Computed values

Crystal; Symmetry; Method; Remark; E_mix (ref. Ga2Al2AsSb3 and In2Al2AsSb3, both Pm) [meV per atom]
InGaAl2AsSb3; Pm, no. 6; PBE; doubtful: it includes the strain energy of another functional's geometry; 6.764